Calculated properties

Li on the Hg site in HgZnC2O6 (space group R-3) (substitution level 1/4) was studied in PBE (remark: doubtful: the moment doesn't fit the electron count, so bands are partly filled on this k-mesh), where its net magnetic moment of the simulation cell (spin only) equals 0.590 Bohr magnetons and its largest local spin magnetic moment μ_spin equals 0.026 Bohr magnetons.
Within WC, Zn on the Li site in Li2Se (lithium selenide) (space group Immm) (biaxial ε∥ = +0.5% on (110), 12.5% Zn) (remark: doubtful: the moment doesn't fit the electron count, so bands are partly filled on this k-mesh) is found to have a net magnetic moment of the simulation cell (spin only) of 0.538 Bohr magnetons and a largest local spin magnetic moment μ_spin of 0.127 Bohr magnetons.
Within PBE, a neutral In vacancy in cadmium indium aluminum oxide CdInAlO4 (space group Imma) (28-site supercell) is found to have a net magnetic moment of the simulation cell (spin only) of 3 Bohr magnetons and a largest local spin magnetic moment μ_spin of 0.361 Bohr magnetons.
Within PBE+D3(BJ), Mg7Ge7C2N12 (space group R-3) (far configuration) is found to have a net magnetic moment of the simulation cell (spin only) of 2 Bohr magnetons and a largest local spin magnetic moment μ_spin of 0.264 Bohr magnetons.
A neutral native Mo interstitial in ordered W0.25Mo0.75Te2 (space group Imm2) (24-site supercell) was studied in PBE (remark: doubtful), where its net magnetic moment of the simulation cell (spin only) equals 0.140 Bohr magnetons and its largest local spin magnetic moment μ_spin equals 0.033 Bohr magnetons.
Within LDA, Cl on the O site (next to 2 Ti) in Pb2ZrTiO6 (PZT 50/50) (space group Pmm2) (substitution level 1/24) (remark: doubtful) is found to have a net magnetic moment of the simulation cell (spin only) of 0.002 Bohr magnetons and a largest local spin magnetic moment μ_spin of 0.001 Bohr magnetons.
Zr substituting for Nb in TiNbCo4 (space group F-43m) (1 in 4) was studied in PBE (remark: doubtful), where its net magnetic moment of the simulation cell (spin only) equals 5.963 Bohr magnetons.
Within PBEsol, a neutral native O interstitial in NbO2 (niobium dioxide) (space group I4_1/a) (24-site supercell) (remark: doubtful: the moment doesn't fit the electron count, so bands are partly filled on this k-mesh) is found to have a net magnetic moment of the simulation cell (spin only) of 1.014 Bohr magnetons and a largest local spin magnetic moment μ_spin of 0.283 Bohr magnetons.
Within PBE, a neutral Ge vacancy (site 1 of 2) in Ge5SiN8 (space group I-4) (28-atom cell) is found to have a net magnetic moment of the simulation cell (spin only) of 4.001 Bohr magnetons.
C on the N site (site 2 of 4) in Ge2TiSiN4O2 (space group P1) (C doping level: 8.33%) was studied in PBE, where its net magnetic moment of the simulation cell (spin only) equals 1 Bohr magnetons and its largest local spin magnetic moment μ_spin equals 0.240 Bohr magnetons.
Within r2SCAN, a neutral W vacancy (next to 6 Se) in WSSe (space group P-6m2) (24-site supercell) (remark: doubtful: the moment doesn't fit the electron count, so bands are partly filled on this k-mesh) is found to have a net magnetic moment of the simulation cell (spin only) of 0.752 Bohr magnetons and a largest local spin magnetic moment μ_spin of 0.068 Bohr magnetons.
A neutral La vacancy in La2O3 (space group C2/m) (under -2.4% of biaxial strain in the (10-10) plane, 30-atom cell) was studied in r2SCAN, where its net magnetic moment of the simulation cell (spin only) equals 3 Bohr magnetons and its largest local spin magnetic moment μ_spin equals 0.667 Bohr magnetons.
Within LDA, a neutral N vacancy (site 1 of 2) in β-silicon nitride (28-site supercell) is found to have a net magnetic moment of the simulation cell (spin only) of 1 Bohr magnetons and a largest local spin magnetic moment μ_spin of 0.259 Bohr magnetons.
Within PBEsol, a neutral Mo-on-Se antisite defect (site 3 of 3) in Mo4SSe3Te4 (space group P3m1) (48-site supercell) is found to have a net magnetic moment of the simulation cell (spin only) of 1.994 Bohr magnetons and a largest local spin magnetic moment μ_spin of 1.343 Bohr magnetons.
Within PBE+D3(BJ), a neutral S-on-In antisite defect (4-fold site) in In2CS (space group P3m1) (36-site supercell) is found to have a net magnetic moment of the simulation cell (spin only) of 1 Bohr magnetons and a largest local spin magnetic moment μ_spin of 0.425 Bohr magnetons.
Mn on the Li site (site 1 of 2) in beta-trilithium phosphate (space group Pmn2_1) (Mn doping level: 8.33%) was studied in PBEsol, where its net magnetic moment of the simulation cell (spin only) equals 4.031 Bohr magnetons and its largest local spin magnetic moment μ_spin equals 3.694 Bohr magnetons.
Within LDA, a neutral native N interstitial in Mg2SnSiN4 (space group I-4) (32-site supercell) is found to have a net magnetic moment of the simulation cell (spin only) of 1 Bohr magnetons and a largest local spin magnetic moment μ_spin of 0.353 Bohr magnetons.
Fe on the Ni site in NiO (nickel(II) oxide) (space group R-3m) (substitution level 1/14) was studied in PBEsol (remark: doubtful: the moment doesn't fit the electron count, so bands are partly filled on this k-mesh), where its net magnetic moment of the simulation cell (spin only) equals 2.29 Bohr magnetons and its largest local spin magnetic moment μ_spin equals 3.433 Bohr magnetons.
Zn on the In site (next to 1 In and 3 Te) in ordered InTe0.5Se0.5 (space group R3m) (12.5% Zn-doped, at a (0001) biaxial strain of -4.5% (ordered structure's axes)) was studied in LDA (remark: doubtful), where its net magnetic moment of the simulation cell (spin only) equals 0.000 Bohr magnetons and its largest local spin magnetic moment μ_spin equals 0.000 Bohr magnetons.
A neutral Rb vacancy in Rb2SnF6 (rubidium hexafluorostannate) (space group P-3) (27-site supercell) was studied in PBE, where its net magnetic moment of the simulation cell (spin only) equals 1 Bohr magnetons and its largest local spin magnetic moment μ_spin equals 0.055 Bohr magnetons.
Neutral O in an interstitial position in L10 NiFe (32-site supercell) was studied in PBEsol (remark: doubtful), where its net magnetic moment of the simulation cell (spin only) equals 50.31 Bohr magnetons.
Sb on the Te site (next to 1 Cd and 3 Zn) in Cd3ZnSeTe3 (space group R3m) (substitution level 1/12) was studied in WC (remark: doubtful), where its net magnetic moment of the simulation cell (spin only) equals 0.010 Bohr magnetons and its largest local spin magnetic moment μ_spin equals 0.001 Bohr magnetons.
Fe on the Mn site in rutile manganese difluoride (space group P4_2/mnm) (substitution level 1/8) was studied in PBEsol, where its net magnetic moment of the simulation cell (spin only) equals 1 Bohr magnetons and its largest local spin magnetic moment μ_spin equals 4.415 Bohr magnetons.
Bi on the W site in WVS2Se2 (space group P3m1) (substitution level 1/4) was studied in HSE06, where its net magnetic moment of the simulation cell (spin only) equals 3.436 Bohr magnetons and its largest local spin magnetic moment μ_spin equals 1.140 Bohr magnetons.